Simulation summary

Crystal & Space group & Case & Functional & Remark & Result \\
\hline
amorphous Ga-Zn oxide (Ga:Zn = 1:1) & - & O atom (neighbours Ga at 1.85 Å (which has 4 O), Ga at 1.88 Å (4 O), Zn at 1.94 Å (4 O)), defect-free, quenched sample 1 & LAK ΔSCF on r²SCAN geometries & not checked against measurements; a learned potential made the glass & O 1s chemical shift in binding energy, referenced to the average of all O sites in the defect-free film 0.22 eV \\
gaseous Al(NH2) & - & name: amidoaluminium & ωB97M-V//ωB97X-D3(BJ) & - & vertical ionization potential 8.55 eV \\
Ni5Al3 & Cmmm & Al_{i} center, a < b setting, defect forces one Ni out of its lattice position & RPBE + defect scattering theory & not checked against measurements; less reliable, as a host atom has left its site; may depend on the cell's size & direction-averaged residual resistivity per atomic percent in the dilute limit 46.9 μΩ cm per at.% \\
gas-phase reaction Sc(OMe)3 + H2O → Sc(OH)(OMe)2 + MeOH & - & - & ωB97M(2)//PBE0-D3(BJ) & not checked against measurements & ΔH_rxn at 298 K 7.8 kJ mol⁻¹ \\
MoO2Cl2 on the bare titanium (0001) surface & - & non-dissociative adsorption, θ = 0.84 nm⁻² & r²SCAN+rVV10 & this method missed its lab check; partly dissociated, with a bond stretched by over 18%; the slab's magnetism is unchecked; the slab's magnetism is probably much exaggerated & adsorption energy (negative if bound) -9.49 eV \\
B interstitial within a freestanding 2H-MoS2 monolayer & - & - & rev-vdW-DF2 & - & thermodynamically stable charge state with the Fermi level at mid-gap 1 e \\
amorphous indium gallium zinc oxide with an atomic ratio of In:Ga:Zn = 3:1:1 & - & O atom (bonded to 2 In and 1 Ga; to 2 In, 1 Ga and 1 Zn without the defect; 3.53 Å from the defect) at interstitial H (charge -1; as H on metal; nearest metals In at 1.8 Å, In at 2.2 Å, Ga at 2.9 Å, In at 3.0 Å and Zn at 3.7 Å) & LAK on r²SCAN geometries & such values missed their lab check; a learned potential made the glass; usually not the lowest form at this charge; includes a lasting rearrangement of the glass & ¹⁷O QCC (C_Q) 3.98 MHz \\
reaction of adsorbed Ta(NH)Cl4 with adsorbed H to form adsorbed Ta(NH)Cl3 and HCl on the N-terminated (10-11) surface of ε-TaN & - & - & harmonic transition-state theory on rev-vdW-DF2 & this method missed its lab check on barriers; a bond is so stretched that an adsorbate may be little more than its pieces; the barrier may be far too high, as the path may not begin at the reactant's lowest pose; only an estimate, as no saddle converged; a reactant or product has no intact minimum & log10 k_fwd (s⁻¹ per site, unit coverages) at 200 °C -12.3; log10 k_fwd (s⁻¹ per site, unit coverages) at 300 °C -7.9; log10 k_fwd (s⁻¹ per site, unit coverages) at 400 °C -4.8 \\
a shorted capacitor of polar (Pca21) ZrO2 (001) between V-ended VN(111) electrodes & - & 8 cation planes thick, rock-salt VN strained to fit the film, abrupt single-domain model, polarization counted from cubic fluorite & r²SCAN+rVV10 & not checked against measurements; the electrode is strained by up to 5.0% & E_z in the film (+z along the out-of-plane polarization) 1.1 MV/cm \\
silicon carbide & P6_3mc & (5,2) stacking fault on (0001), polytype 4H (Ramsdell), Zhdanov stacking sequence running towards the Si face & r2SCAN & - & dilatation normal to the fault plane -0.011 angstrom; electron potential energy discontinuity at the fault, positive if higher on the cation-face side -0.194 eV \\
SiMe4 adsorbed on Ir(111), with a quarter layer of O in fcc hollows (2×2) & - & non-dissociative adsorption, θ = 0.98 nm⁻² & rev-vdW-DF2 & - & shortest H(adsorbate)-Ir(surface) bond length 2.01 angstrom \\
Si(111) with a full layer of H, one on each top Si atom & - & etch step (*Si)SiH2F → *SiH + SiHF(g) (SiHF leaving), surface area of 1.15 nm² per cell & rev-vdW-DF2//r²SCAN+rVV10 & r2SCAN+rVV10 missed its lab check on barriers; the products lie above the transition state; the saddle covers only part of the step; the saddle may be that of another motion & activation energy 1.82 eV; overall energy barrier, desorption included (largest energy rise from any state to any later state) 2.25 eV \\
elementary step CH2C(CH)C(CH2)CH2* + * → CH2C(C)C(CH2)CH2* + H* on RuAl(100) with Al termination & - & - & r²SCAN+rVV10//rev-vdW-DF2 & not checked against measurements & reaction energy with each species adsorbed separately 0.62 eV \\
gas-phase reaction MoO2Br2 + C6H5OH → MoO2(OC6H5)Br + HBr & - & second reactant: a molecular model of a phenolic hydroxyl; surface modeled: an oxidised carbon mask, or a resist & ωB97M-V//ωB97X-D3(BJ) & not checked against measurements & Δ_rH(298 K) 14.6 kJ mol⁻¹; Gibbs free energy of the products relative to the reactants at 100 °C and 1 bar 22.2 kJ mol⁻¹; Gibbs free energy of the products relative to the reactants at 200 °C and 1 bar 25.0 kJ mol⁻¹; Gibbs free energy of the products relative to the reactants at 300 °C and 1 bar 27.8 kJ mol⁻¹; Gibbs free energy of the products relative to the reactants at 400 °C and 1 bar 30.7 kJ mol⁻¹ \\
gaseous RhCl(CO)2 & - & name: dicarbonylchlororhodium & ωB97M-V//ωB97X-D3(BJ) & - & Rh(4d) character of the attached electron's orbital at the anion's equilibrium geometry 45 %; C(2p) character of the attached electron's orbital at the anion's equilibrium geometry 17 %; C(2s) character of the attached electron's orbital at the anion's equilibrium geometry 16 %; Cl(3p) character of the attached electron's orbital at the anion's equilibrium geometry 8 %; O(2p) character of the attached electron's orbital at the anion's equilibrium geometry 7 %; proportion of the additional electron's orbital in the relaxed negative ion not described by the free atoms' occupied shells 7 % \\
Y/Ta co-substituted Pca2₁ ZrO2 (Y on 6.25% of cation sites, Ta on 6.25% of cation sites) & - & cell and ions relaxed to zero stress, single Zr28Y2Ta2O64 SQS cell & r²SCAN+rVV10 & - & ECN of O 3.4; mean O bond length 2.141 angstrom \\
polar orthorhombic (Pca21) ZrO2 with Sr on 3.12% of the cation sites and compensating vacancies on 1.56% of the O sites & - & (111) film at +3% biaxial strain, one quasi-random Zr31SrO63 cell, uniform polarization reversal with the polar and spacer layers swapping roles & PBEsol & not checked against measurements & ferroelectric switching barrier 16.3 meV per formula unit; energy difference between the reversed and initial states at fixed dopant positions 8.4 meV per formula unit; P_s along c (ΔP/2) 39.8 μC cm⁻² \\
AlH3(N(CH3)3) adsorbate on Ru(0001) & - & - & detailed balance with unit sticking on RPBE//rev-vdW-DF2 & the same calculation in rev-vdW-DF2 missed its lab check on binding energies & log10 of the thermal desorption rate constant k_des in s⁻¹ at 200 °C -14.0; log10 of the thermal desorption rate constant k_des in s⁻¹ at 300 °C -8.5; log10 of the thermal desorption rate constant k_des in s⁻¹ at 400 °C -4.7 \\
dissociative (e,2e) reaction of gas-phase NI yielding N⁺ and atomic I & - & - & r²SCAN-D4//ωB97X-D3(BJ) & not checked against measurements & thermochemical threshold at 0 K 16.69 eV \\
dissociative electron attachment to gas-phase CH2F yielding F⁻ and CH2 & - & - & CCSD(T)//ωB97X-D3(BJ) & not checked against measurements & thermochemical threshold at 0 K 1.74 eV \\
Cl substituting for Si at the (131) twin boundary in C54 TiSi2 & - & one solute atom per 0.73 nm², with a the shortest axis and c the longest & r2SCAN & not checked against measurements & E_seg,min (from a substitutional site in bulk TiSi2, negative if bound) -0.36 eV \\
monoclinic hafnium oxide & P2_1/c & Co_{Hf} center, charge -1, spin 2, about C1 symmetry, nucleus: O with 3 Hf at 2.12 to 2.22 Å and 1 Co at 2.17 Å, 2.17 Å from the atom with the most spin & r²SCAN on HSE06 geometries & - & C_Q(¹⁷O) -1.44 MHz; Voronoi spin population of the atom 0.098 electrons \\
ZnO, layered hexagonal, buckling suppressed by constraint, In dopant on 4.17% and compensating V_cation on 2.08% of cation sites & - & cell and ions relaxed to zero stress, single Zn45In2O48 SQS cell & r²SCAN+rVV10 & - & ECN of Zn 4.4; mean Zn bond length 2.023 angstrom; ECN of In 4.8; mean In bond length 2.102 angstrom; ECN of O 4.3; mean O bond length 2.027 angstrom \\
one adsorbed Co atom on the bare (100) surface of TiC & - & - & rev-vdW-DF2 & the same calculation in r2SCAN+rVV10 missed its lab check on barriers & minimum activation energy for surface diffusion by hopping 0.258 eV \\
ZrO2 in the tetragonal P42/nmc structure with Mn replacing 6.25% of the cations, charge-balanced by vacancies on 3.12% of the O sites & - & cell and ions relaxed to zero stress, single Zr30Mn2O62 SQS cell & LDA & not checked against measurements & shortest cell edge in the pseudocubic setting 5.031 angstrom; b_pc (a_pc ≤ b_pc ≤ c_pc) 5.033 angstrom; largest of the three pseudocubic cell lengths 5.091 angstrom \\
decomposition of surface-bound Mo(cyclo-CCHCHCHCH)(CO)2(NO) to adsorbed Mo(CO)2(NO) and adsorbed cyclo-CCHCHCHCH on molybdenum (321) & - & - & r²SCAN+rVV10//rev-vdW-DF2 & this method puts whole depositions too far uphill & reaction energy with each species adsorbed separately -0.59 eV \\
gaseous TaCl5(NH3)⁻ & - & doublet, anion of: amminepentachlorotantalum & ωB97X-D3(BJ) & - & highest Hirshfeld-partitioned spin population at a single Cl center 0.06; Hirshfeld ρ_spin(NH3) 0.02 \\
oxygen vacancy near the a-Al2O3/a-InGaZn4O7 interface & - & z = 1.0 Å into amorphous InGaZn4O7, with z = 0 at interface 1 & TASK & one site in one model; a metastable level in HSE06; the glass itself may hold the carrier; the same calculation in HSE06 missed its lab check & E_t − E_v (+1/0), a-InGaZn4O7 1.42 eV \\
CuAu-I ordered InGaAs2 & P-4m2 & vacancy of Ga, net spin 0 μB at charge -1 and 1 μB at charge -2 & HISS & the spin is unsure; may be a broken-symmetry spin state; such values missed their lab check & reorganisation energy λ for q = -2, starting at the q = -1 equilibrium geometry 0.42 eV \\
the reactant complex of the gas-phase reaction HfCl4 + Si(NH2)3 → HfCl3 + SiCl(NH2)3 & - & doublet; second reactant: a molecular model of a K centre, which is a threefold Si with an unpaired electron; surface modeled: silicon nitride & r²SCAN-D4//ωB97X-D3(BJ) & not checked against measurements; strong spin-orbit coupling is left out & enthalpy minus the summed enthalpies of the isolated reactants, all at 298 K -133.9 kJ mol⁻¹ \\
neutral Ar atom interacting with a neutral Zr atom in vacuum & - & best candidate found for the electronic ground state & scalar-relativistic r²SCAN & - & excitation energy from the lowest to the next electron configuration found at 1.3 Å 0.50 eV; excitation energy from the lowest to the next electron configuration found at 1.4 Å 0.30 eV; excitation energy from the lowest to the next electron configuration found at 1.5 Å 0.13 eV; excitation energy from the lowest to the next electron configuration found at 1.6 Å 0.03 eV; excitation energy from the lowest to the next electron configuration found at 1.8 Å 0.12 eV; excitation energy from the lowest to the next electron configuration found at 2 Å 0.06 eV \\
amorphous indium gallium oxide (1:1 In:Ga) with one O replaced by N & - & charge state q = 0, N with In neighbors at 2.09 Å, 2.14 Å and 2.15 Å & r2SCAN & a learned potential made the glass & Bader charge of that N -1.12 e \\